Crystal; Space group; Case; Functional; Remark; Calculated E_g [eV]
Ca₂MnTeO₆; Fm-3m, no. 225; -; HSE06; not the ground state; 2.03
Sr₄GeS₅; I4, no. 79; pressurized to 1 GPa; HSE06; -; 3.11